Simulation summary

CoSi2 [Fm-3m], additional atom of iridium, Co-site kick-out, with the displaced Co kept in the cell; GGA-PBEsol (remark: not checked against measurements); defect formation energy relative to the lowest-energy Ir site at the Co-rich limit where a native defect becomes spontaneous: 0.07 eV; defect formation energy relative to the lowest-energy Ir site at the Si-rich limit where a native defect becomes spontaneous: 0.92 eV; formation energy relative to the most stable Ir site, at the midpoint of the chemical potential range: 0.49 eV
clean GaN(10-10), reaction NH2N(CH3)2(g) → NH2* + N(CH3)2* (dissociative adsorption; NH2 goes to the N atom and N(CH3)2 to the Ga atom) at two top atoms that face each other across a trough (bare Ga and bare N), 1.32 nm² cell; transition-state theory on rev-vdW-DF2//r²SCAN+rVV10 (remark: r2SCAN+rVV10 missed its lab check on barriers); log10 of the reaction rate per free site in s⁻¹ from the gas at 1 Torr and 700 °C: -0.2; log10 of the reaction rate per free site in s⁻¹ from the gas at 1 Torr and 900 °C: 0.2; log10 of the reaction rate per free site in s⁻¹ from the gas at 1 Torr and 1100 °C: 0.5; base-10 logarithm of the rate constant (s⁻¹) at 700 °C, with the adsorbed state as the initial state: 2.9; base-10 logarithm of the rate constant (s⁻¹) at 900 °C, with the adsorbed state as the initial state: 5.0; base-10 logarithm of the rate constant (s⁻¹) at 1100 °C, with the adsorbed state as the initial state: 6.4
reaction Ru(Me-amd)2(CO)2* + O* → Ru(CH3NC(CH3)NCH2)(Me-amd)(CO)2* + OH* on Ru(0001) precovered with 5.0 O per nm², 1.59 nm² cell, Me-amd: N,N'-dimethylacetamidinate; optB88-vdW//rev-vdW-DF2 (remark: the same calculation in rev-vdW-DF2 missed its lab check on clean surfaces' barriers; the clean surface was searched harder than the layer; the clean surface's cell may differ in width); TS energy shift, covered minus clean surface, gas-referenced: 1.50 eV
SiOₓ glass (x = 1.75, simulated as Si40O70), reaction Si-Si + H2 → Si-H + H-Si of one molecule with one Si-Si bond, cleaving one typical 2.35 Å bond, attacked Si center with 3 O and 1 Si ligands, leaving Si with 3 O and 1 Si, angles to the bond at the leaving atom 105°, 112° and 116°; r²SCAN on r²SCAN+rVV10 geometries (remark: barely checked against measurements; the glass is a bond-switching model; other bonds change too; probably about 0.2 eV too low, to judge by coupled cluster on molecules); reaction barrier measured from the free molecule and the empty glass: 2.79 eV; activation energy relative to the molecule's lowest-energy state next to the bond: 2.80 eV
amorphous phase of In-Ga-Zn-O with 1:3:2 cation stoichiometry, O atom (neighbours In at 2.05 Å (which has 5 O), In at 2.08 Å (5 O), Zn at 2.22 Å (5 O)), sample 7, generated by quenching, no defect introduced, smeared by 1 eV, energy axis anchored to the peak position measured for ZnO; r²SCAN with half a core hole (remark: such values missed their lab check; a learned potential made the glass); rising-edge energy at 0.25 Mb in the O K-edge absorption spectrum: 530.30 eV; centre of gravity of the oxygen K-edge X-ray absorption spectrum over 528–548 eV: 538.01 eV; photon energy of the 1st of 2 absorption maxima at the oxygen K edge: 531.9 eV; energy of the 2nd of 2 maxima in the oxygen K-edge X-ray absorption spectrum: 537.2 eV
a Si vacancy near the interface of pseudomorphic Ge on Si(001), 0.7 Å into the Si from interface 1, at a site bonded to 2 Ge + 2 Si; TASK (remark: one site in one model; one charge is only metastable; a nearby site is lower; a lower state of another sort isn't counted; the same calculation in HSE06 missed its lab check); thermodynamic charge-state transition energy (0/-1) from the top of the germanium valence band: -0.19 eV; thermodynamic charge-state transition energy (-1/-2) from the top of the germanium valence band: 0.10 eV
TiSi2 [Cmcm], free-standing [100] nanowire (d = 1.47 nm), 42 atoms/cell, cell formula Ti14Si28; RPBE on rescaled r²SCAN geometries (remark: not checked against measurements); per-atom excess energy E_exc vs. bulk (0 K): 0.413 eV atom⁻¹; energy relative to bulk, normalised to the nominal surface area (T = 0 K): 1.68 J/m2
amorphous In-Ga oxide (In:Ga = 1:5), O atom (neighbours Ga at 1.92 Å (which has 3 O), In at 2.13 Å (6 O); H at 0.982 Å; 0.98 Å from the defect) at an O vacancy with one H 3.1 Å away (charge 0; as a hydroxyl; the missing O was bonded to 1 In and 2 Ga; the metals nearest to the vacant site are Ga at 1.5 Å, Ga at 1.5 Å, Ga at 3.0 Å, In at 3.0 Å and In at 3.4 Å); r2SCAN meta-GGA (remark: not checked against measurements; a learned potential made the glass; this form is never the stable one in HSE06); ¹⁷O isotropic hfcc: -51.0 MHz; principal ¹⁷O hyperfine coupling constant of smallest magnitude: -37.6 MHz; ¹⁷O hyperfine coupling Ayy (intermediate-magnitude principal value): -37.7 MHz; ¹⁷O hyperfine principal value (largest in magnitude): -77.5 MHz
the reaction MoF6* → MoF5* + F* on Si-terminated tetragonal MoSi2(112) precovered with 6.5 Cl per nm², 1.24 nm² cell; RPBE//rev-vdW-DF2 (remark: the surface itself rearranges; the layer rearranges into a higher form than its reference, and a lower one may exist; may include a further rebuilding of the surface; any barrier to entering the layer is left out); energy of the activated complex relative to the reactant in the gas phase: 0.28 eV
BN [F-43m], primary N recoil, 29.7 eV PKA bonded to 4 B, 184-atom supercell, 0 K, recoil along [1 0.08 0.09], 55° from the direction to a bonded neighbor, impact parameter 0.5 Å relative to the N atom 3.6 Å ahead, single trajectory; r2SCAN meta-GGA (remark: not checked against measurements); excess potential energy ΔE_pot over the pristine lattice at the trajectory's highest-energy snapshot: 25.94 eV
splitting of adsorbed H2 into 2 adsorbed hydrogen atoms on the molybdenum (321) surface carrying 2.4 cyclopentadienyl groups per square nanometer, cell cross-section 1.67 nm^2; r²SCAN+rVV10//rev-vdW-DF2 (remark: the same calculation in rev-vdW-DF2 missed its lab check on clean surfaces' barriers; the layer has a lower arrangement that the search missed; the clean surface's cell may differ in width); TS energy shift, covered minus clean surface, gas-referenced: 0.11 eV
rutile SnO2, vanadium-on-Sn substitution, net magnetization 1 μB (q = 0), 2 μB (q = -1); DD-r²SCAN (remark: such values missed their lab check); reorganization energy in charge state 0, from the optimized geometry of charge state -1: 0.93 eV; dimensionless Huang–Rhys coupling constant S for the defect relaxing in charge state 0 from its charge -1 geometry: 13; effective phonon energy at charge 0, 0/-1 configuration coordinate: 70 meV; reorganization energy in charge state -1, from the optimized geometry of charge state 0: 0.93 eV; dimensionless Huang–Rhys coupling constant S for the defect relaxing in charge state -1 from its charge 0 geometry: 13; effective phonon energy at charge -1, 0/-1 configuration coordinate: 68 meV
hydroxylated (0001) surface of α-Al2O3 with a bridging OH density of 15.3 nm⁻², P atom (in a molecule with no bond to the surface; bonded to 3 O and C) of intact adsorbed BuPO3H2, adsorption density 0.73 nm⁻²; PBEsol ΔSCF on r²SCAN+rVV10 geometries (remark: its lab check passed, but had no case like this); P 2p3/2 BE (vs. E_vac of the adsorbate-free surface, one-point calibration to experiment): 137.30 eV
second transition state in the aqueous cleavage of the Si-Si bond of Si(OH)3-SiH2BH3⁻ (a cluster model of boron-doped silicon) by OH⁻, 3 further explicit waters, etchant at 1 mol/L, associative path; at this point: Si-Si breaks and H transfer; ωB97M-V/SMD//B3LYP-D4 (remark: continuum solvation is poor at so high a charge); Si-Si Wiberg bond order (bond to the leaving group): 0.34; IAO partial charge of the central Si: 1.79 e; IAO partial charge of the leaving silicon atom: -0.24 e
non-crystalline In-Ga oxide of metal composition In:Ga = 3:1, O atom (bonded to 4 In; 3.26 Å from the defect) at an O vacancy holding two H (charge +2; as one H on metal and a hydroxyl; the missing O was bonded to 4 In; nearest metals In at 2.2 Å, In at 2.2 Å, In at 2.2 Å, In at 2.7 Å and In at 3.8 Å); LAK on r²SCAN geometries (remark: such values missed their lab check; a learned potential made the glass; the sign means little, as η is near 1); C_Q(¹⁷O): 2.98 MHz
α-cristobalite SiO2(101) slab with single (Q3) silanols at a coverage of 4.9 nm⁻², C atom (in C6H17N3Zr; bonded to 3 H and N; one of 5 alike) of the adsorbed product of the step O-Zr(NMe2)3* + H → O-Zr(NMe2)2(NMeCH2)* + H2 (earlier: Zr(NMe2)4 binds at O-H and loses NMe2 as HNMe2), adsorption density 0.61 nm⁻²; r²SCAN ΔSCF on r²SCAN+rVV10 geometries (remark: not checked against measurements; the product may have lower forms); C 1s core-level binding-energy shift relative to C bonded to 3 H and N in gaseous Zr(NMe2)4, averaged over 8 such atoms: -0.14 eV; initial-state part of the C 1s shift (relative to C bonded to 3 H and N in gaseous Zr(NMe2)4, a mean over 8 such atoms): 0.54 eV; screening part of the C 1s XPS binding-energy shift relative to C bonded to 3 H and one N in gas-phase TDMAZ, averaged over 8 such atoms: -0.68 eV